## delafossite YCuO2 [R-3m, rhombohedral]
HSE06 results
calculated least direct gap: 4.01 eV
calculated band gap with spin-orbit coupling: 3.89 eV
observed: YCuO2 (phase not stated): optical gap 3.5 eV

## LaNi2GeSb [P4/nmm, tetragonal]
HSE06 results
calculated band gap with spin-orbit coupling: 0.00 eV

## Ca-Pd-Au-Zn compound Ca2PdAu3Zn4 [P-4m2, tetragonal]
r2SCAN results
interband ε2 (3 eV): 5.9
interband ε2 (5 eV): 5.1

## Pd-Pt-Cu-Au compound PdPtCuAu [P4mm, tetragonal]
r2SCAN results
nearest neighbours (Pt–Cu): 2.62 Å
nearest neighbours (Cu–Au): 2.69 Å
nearest neighbours (Pd–Pd): 2.79 Å

## Sr-Mg-Zn compound SrMgZn3 [P42/mmc, tetragonal]
r2SCAN results
states at the Fermi level: 0.56 per eV per atom

## C14H6Ag2N2O10U [P-1, triclinic]
HSE06 results
calculated least direct gap: 3.51 eV
calculated band gap with spin-orbit coupling: 3.27 eV
calculated least direct gap with spin-orbit coupling: 3.28 eV

## Bi2MnFeO6 (bismuth manganese iron oxide) [P1, triclinic]
r²SCAN+U results
mean Bader charge (Bi): 1.94 e
mean Bader charge (Mn): 1.82 e
mean Bader charge (Fe): 1.90 e
mean Bader charge (O): -1.27 e

## CuBrCl [Cm, monoclinic]
r²SCAN+rVV10 results
electron mass within layers: 5.7 m_e
electron density of states mass: 10 m_e
effective density of conduction states at 300 K: 8e+20 per cm³
distance to the next conduction band of its spin: 0.00 eV
hole mass: 2.6 m_e
hole mass within layers: 3.0 m_e

## Ba4GaTaO8 (barium gallium tantalum oxide) [Cmmm, orthorhombic]
r2SCAN results
mean electron effective mass: 0.69 m_e

## Zr3Pd4P4 [Immm]
r2SCAN results
permittivity at 633 nm (ε1): 5.3
permittivity at 633 nm (ε2): 19

## Sr-Pd-Ga compound SrPdGa3 [Cmcm, orthorhombic]
r2SCAN results
interband ε2 (0.5 eV): 65
interband ε2 (0.75 eV): 55
interband ε2 (1 eV): 40
interband ε2 (1.25 eV): 31
interband ε2 (1.5 eV): 28
interband ε2 (2 eV): 20

## Pd-Au-Bi compound PdAu2Bi [P4/mmm, tetragonal]
r2SCAN results
volume: 20 Å³/atom

## YNi2GaSi (yttrium nickel gallium silicide) [P4/nmm, tetragonal]
r2SCAN results
absorption of a small sphere in water (400 to 700 nm): 24 μm²/μm³
absorption of a small sphere in water (700 to 1350 nm): 6.9 μm²/μm³

## Sr-Co-In compound SrCo2In9 [P6/mmm, hexagonal]
r2SCAN results
elastic constant (C11): 112 GPa
elastic constant (C12): 54.6 GPa
elastic constant (C13): 36.2 GPa
elastic constant (C33): 102 GPa
elastic constant (C44): 35.4 GPa

## Ba4Fe2S4I5 [I4/m, tetragonal]
r²SCAN with spin–orbit coupling results
orbital moments (spins along [−0.92 1 0.08], Fe): 0.044 μB
orbital moments (spins along [1 0.92 0.08], Fe): 0.029 μB

## FeNi2GaN (iron nickel gallium nitride) [P4/mmm, tetragonal]
r2SCAN results
site moments (Fe): 2.18 μB
site moments (Ga): -0.06 μB
site moments (N): 0.04 μB

## Ti-Bi compound TiBi [P63/mmc, hexagonal]
r2SCAN results
interband ε2 (3 eV): 16
interband ε2 (5 eV): 11

## BiMoO4F [C2/m]
r2SCAN results
gap slope with pressure: -137 meV/GPa
calculated gap slope with log volume: 5.66 eV
calculated least direct gap slope with log volume: 4.97 eV
hydrostatic bulk modulus: 41.3 GPa

## Ca8Ga2Si (calcium gallium silicide) [C2/m, monoclinic]
r2SCAN results
formation energy: -0.3 eV/atom

## V-Ni-Ru-Ir compound VNiRuIr [Pmmm, orthorhombic]
r2SCAN results
interband ε2 (3 eV): 30
interband ε2 (5 eV): 7.0

## Cs2Ag2HgCl6 (cesium silver mercury chloride) [R-3m, rhombohedral]
r²SCAN+rVV10 results
mean Bader charge (Cs): 0.89 e
mean Bader charge (Ag): 0.52 e
mean Bader charge (Hg): 0.95 e
mean Bader charge (Cl): -0.63 e

## Y-Zr-Ir compound Y3ZrIr8 [R3m, rhombohedral]
r2SCAN results
states at Fermi level with spin-orbit coupling: 0.51 per eV per atom
cohesive energy with spin-orbit coupling: 6.59 eV/atom

## La-Ni compound La5Ni6 [Cmmm, orthorhombic]
r2SCAN results
nearest neighbours (Ni–Ni): 2.35 Å
nearest neighbours (La–Ni): 2.83 Å

## Ca-Au-Al compound Ca4Au3Al [Pmm2, orthorhombic]
r2SCAN results
elastic constant (C44): 23.3 GPa
elastic constant (C55): 17.4 GPa
elastic constant (C66): 28.6 GPa